The reaction O-H* + BEt3 → O-BEt2* + C2H6 (first ligand exchange) on hydroxylated α-Al2O3(0001), with 15.3 bridging OH per nm² (1.37 nm² cell) was studied in r2SCAN+rVV10 (remark: other bonds change too), where its post-reaction bond distance R(B-O) of the newly formed bond equals 1.36 Å.